When Co₉VTa₂ in P4/mmm, No. 123 is calculated with r2SCAN, the ⟨q_Bader⟩(Ta) is 1.27 e, the ⟨q_Bader⟩(V) is 1.09 e and the ⟨q_Bader⟩(Co) is -0.40 e. When SrTeS₃ in Pna2₁, No. 33 is calculated with r²SCAN+rVV10, the average volume per atom is 26.7 A^3/atom. We ran r2SCAN on Sn₄Pd₁₅Nb in P4/mmm, No. 123 and found that its mean Bader atomic volume of niobium is 12.7 Å³, its mean Bader atomic volume of palladium is 16.1 Å³ and its mean Bader atomic volume of tin is 15.7 Å³. We ran r2SCAN on Ru₂CoHfC in P4/mmm, No. 123 and found that its free-carrier plasma frequency is 2.91 eV, its root mean square (RMS) electron velocity on the Fermi surface is 4.03 ×10⁵ m/s, its ρ·λ is 24.7 ×10⁻¹⁶ Ω m², its lowest Drude plasma frequency is 2.59 eV, its maximum plasma energy ħω_p is 3.05 eV and its ρλ product along the best axis is 22.4 ×10⁻¹⁶ Ω m². When HgPbF₄ in I4/mcm, No. 140 is calculated with r2SCAN, the closest Hg–F contact distance is 2.30 angstrom and the closest Pb–F contact distance is 2.53 angstrom. When IrCaGe₂ in Cmcm, No. 63 is calculated with r2SCAN, the bulk modulus is 76 GPa. When Zn₃Cr₄P₆O₂₄ in P1̄, No. 2 is calculated with r²SCAN+U shifted to the HSE06 gap, the index of refraction at 51° to the a-axis for a wavelength of 589 nm is 1.79, the principal refractive index at 589 nm (22° from b) is 1.82 and the refractive index at 589 nm at 29° to the c axis is 1.83. We ran r2SCAN on Ru₂MoMg in P4/mmm, No. 123 and found that its unscreened Drude plasma energy is 4.37 eV, its minimum unscreened plasma energy over polarizations is 2.76 eV, its lowest plasmon excitation energy is 13.43 eV, its solar absorptivity of the opaque material is 40 %, its daylight transmission at 10 nm thickness is 13 % and its width of the photon-energy range with hyperbolic dispersion is 0.00 eV. When ZrHfSrBaO₆ in P2₁, No. 4 is calculated with r2SCAN, the formation enthalpy is -3.61 eV atom⁻¹. When NiMnAsO6 in P-31c is calculated with r²SCAN+U, the V_zz(Ni) is 0.13 ×10²¹ V/m², the asymmetry parameter η of the Ni EFG tensor is 0.00, the modulus of the nickel nuclear quadrupole coupling e²Qq/h is 0.493 MHz, the frequency of the uppermost Ni NQR line is 0.247 MHz, the V_zz(Mn) is 1.50 ×10²¹ V/m² and the asymmetry parameter η of the Mn EFG tensor is 0.00. We ran r2SCAN on the 119Sn Mössbauer effect in Sn₂LaGe in P4/mmm, No. 123 and found that its δ_IS (Sn, rel. to CaSnO₃ or SnO₂) is 2.45 mm/s, its Sn quadrupole splitting is -1.34 mm/s, its V_zz(Sn) is 16.2 ×10²¹ V/m² and its asymmetry parameter η of the Sn EFG tensor is 0.03. We ran r²SCAN+rVV10 on YAsSe₄ in P1̄, No. 2 and found that its V_zz(Y) is -2.98 ×10²¹ V/m², its asymmetry parameter η of the Y EFG tensor is 0.55, its V_zz(As) is -3.43 ×10²¹ V/m², its asymmetry parameter η of the As EFG tensor is 0.34, its modulus of the arsenic nuclear quadrupole coupling e²Qq/h is 25.8 MHz and its frequency of the uppermost As NQR line is 13.2 MHz.